CO in Pnma, No. 62
functional: CCSD(T) on pairs of molecules (with Hartree-Fock, MP2 and D4 for the rest)
lattice energy at the CCSD(T) level: 8.6 kJ mol⁻¹